First-principles data

chalcopyrite BeSnAs2; Boltzmann equation in r²SCAN+rVV10; share of the lattice thermal conductivity that is tunnelling between modes at 300 K by the Boltzmann equation in r2SCAN 0.46 %; ratio of the lattice thermal conductivity in r2SCAN with dispersion forces at 300 K in the best direction to that in the worst 1.14; lattice thermal conductivity in r2SCAN with dispersion forces at 300 K in the worst direction 23.02 W/(m K); mean width of the phonons, as a share of their frequency, in r2SCAN with dispersion forces at 300 K 0.3 %; mean lattice thermal conductivity at 300 K by the Boltzmann equation in r2SCAN 25.23 W/(m K)
columbite-type MgV2O6; Boltzmann equation in r²SCAN; share of the lattice thermal conductivity that is tunnelling between modes at 300 K by the Boltzmann equation in r2SCAN 17.00 %; ratio of the best direction's lattice thermal conductivity to the worst's at 300 K by the Boltzmann equation in r2SCAN 1.90; lattice thermal conductivity in its worst direction at 300 K by the Boltzmann equation in r2SCAN 3.70 W/(m K); mean width of the phonons, as a share of their frequency, at 300 K by the Boltzmann equation in r2SCAN 2.10 %; mean lattice thermal conductivity at 300 K by the Boltzmann equation in r2SCAN 5.05 W/(m K)
rock salt MgSe [Fm-3m]; Boltzmann equation in r²SCAN; share of the lattice thermal conductivity that is tunnelling between modes at 300 K by the Boltzmann equation in r2SCAN 1.02 %; ratio of the best direction's lattice thermal conductivity to the worst's at 300 K by the Boltzmann equation in r2SCAN 1.00; lattice thermal conductivity in its worst direction at 300 K by the Boltzmann equation in r2SCAN 10.69 W/(m K); mean width of the phonons, as a share of their frequency, at 300 K by the Boltzmann equation in r2SCAN 3.20 %; mean lattice thermal conductivity in r2SCAN at 300 K 10.69 W/(m K)
zinc beryllium oxide Zn3BeO4 [I-42m]; Boltzmann equation in r²SCAN; share of the lattice thermal conductivity that is tunnelling between modes at 300 K by the Boltzmann equation in r2SCAN 0.89 %; ratio of the best direction's lattice thermal conductivity to the worst's at 300 K by the Boltzmann equation in r2SCAN 1.10; lattice thermal conductivity in its worst direction at 300 K by the Boltzmann equation in r2SCAN 21.62 W/(m K); mean width of the phonons, as a share of their frequency, at 300 K by the Boltzmann equation in r2SCAN 0.90 %; mean lattice thermal conductivity in r2SCAN at 300 K 23.0 W/(m K)
Sr6ScAl(BO3)6 [R-3]; Boltzmann equation in r²SCAN; share of the lattice thermal conductivity that is tunnelling between modes at 300 K by the Boltzmann equation in r2SCAN 14.01 %; ratio of the best direction's lattice thermal conductivity to the worst's at 300 K by the Boltzmann equation in r2SCAN 1.32; lattice thermal conductivity in r2SCAN at 300 K in the worst direction 2.63 W/(m K); mean width of the phonons, as a share of their frequency, at 300 K by the Boltzmann equation in r2SCAN 1.99 %; mean lattice thermal conductivity at 300 K by the Boltzmann equation in r2SCAN 2.91 W/(m K)
lutetium hafnium oxide Lu4Hf3O12 [P-1]; Boltzmann equation in r²SCAN; share of the lattice thermal conductivity that is tunnelling between modes at 300 K by the Boltzmann equation in r2SCAN 20.69 %; ratio of the best direction's lattice thermal conductivity to the worst's at 300 K by the Boltzmann equation in r2SCAN 1.47; lattice thermal conductivity in r2SCAN at 300 K in the worst direction 2.56 W/(m K); mean width of the phonons, as a share of their frequency, at 300 K by the Boltzmann equation in r2SCAN 2.70 %; mean lattice thermal conductivity at 300 K by the Boltzmann equation in r2SCAN 3.11 W/(m K)
Sr2ZnMoO6 [I4/m]; Boltzmann equation in r²SCAN; share of the lattice thermal conductivity that is tunnelling between modes at 300 K by the Boltzmann equation in r2SCAN 34.09 %; ratio of the best direction's lattice thermal conductivity to the worst's at 300 K by the Boltzmann equation in r2SCAN 1.20; lattice thermal conductivity in its worst direction at 300 K by the Boltzmann equation in r2SCAN 1.63 W/(m K); mean width of the phonons, as a share of their frequency, at 300 K by the Boltzmann equation in r2SCAN 7.17 %; mean lattice thermal conductivity in r2SCAN at 300 K 1.73 W/(m K)
ordered ZnTe0.5S0.5 [Cm]; Boltzmann equation in r²SCAN; share of the lattice thermal conductivity that is tunnelling between modes at 300 K by the Boltzmann equation in r2SCAN 0.82 %; ratio of the best direction's lattice thermal conductivity to the worst's at 300 K by the Boltzmann equation in r2SCAN 1.27; lattice thermal conductivity in its worst direction at 300 K by the Boltzmann equation in r2SCAN 9.62 W/(m K); mean width of the phonons, as a share of their frequency, at 300 K by the Boltzmann equation in r2SCAN 1.69 %; mean lattice thermal conductivity at 300 K by the Boltzmann equation in r2SCAN 10.90 W/(m K)